Crystal, Symmetry, System, Theory, Remark, Result
Sn2Si3, No. 119, "Sn-site Ge (Ge_{Sn}) (site 2 of 3), 1 out of 12", DFT (PBEsol), -, substitution energy -0.2 eV
Sn3YLa4(101), No. 140, 5.6 Å slab, r2SCAN meta-GGA, -, work function 3.0 eV
Pd4Sc5Si6, No. 12, "Sc-site Mg (Mg_{Sc}) (12-fold site), 1 out of 10", DFT (PBEsol), -, substitution energy 1.8 eV
Al3PAs2, No. 6, "P-site Te (Te_{P}) (site 1 of 2), 1 out of 8", DFT-LDA, doubtful: it includes the strain energy of another functional's geometry, substitution energy 1.2 eV
VTi2Si2, No. 127, "Si-site As (As_{Si}), 1 out of 12", r2SCAN meta-GGA, -, density of states within about 0.4 eV of the Fermi level 0.538 states/eV per atom
ZnLi4N2, No. 166, "neutral N vacancy (V_{N}), 28-atom supercell", MS1, doubtful, net spin moment of the cell 0.156 μB; largest spin moment on one atom 0.010 μB
Al2SrBa2As4(010), No. 12, 8.3 Å slab, HSE12s, -, electron affinity 3.0 eV
Nb2Co7, -, "(001) film, about 12 Å thick", WC, -, work function 4.6 eV
indium vanadate-V, -, "In-site Hg (Hg_{In}), 1 out of 4", SOGGA11, "doubtful: the moment doesn't fit the electron count, so bands are partly filled on this k-mesh", net spin moment of the cell 0.722 μB; largest spin moment on one atom 0.083 μB
cobalt digermanide(101), No. 140, 3.8 Å slab, DFT-LDA, -, work function 5.0 eV
Zr2ZnAl, I4/mmm, "(100) surface, 10.7 Å film", PBEsol+SOC, -, work function 3.8 eV
beta-lead(IV) oxide, -, "Pb-site W (W_{Pb}), 1 out of 8", AM05, doubtful: it includes the strain energy of another functional's geometry, substitution energy -5.0 eV
L12 Rh3Sc(311), -, 5.8 Å slab, DFT-LDA, -, work function 4.0 eV
zinc-blende BeSe, F-43m, "I substituting for Se, 6.25% I", r2SCAN meta-GGA, doubtful, net spin moment of the cell 0.111 μB; largest spin moment on one atom 0.004 μB
La2PtSi2, C2/m, "(010) surface, 8.6 Å film", HSE06 hybrid DFT, -, density of states within about 0.2 eV of the Fermi level 0.495 states/eV per atom
Ag2RhZr(100), No. 139, 3.8 Å slab, HSE06 hybrid DFT, -, work function 4.0 eV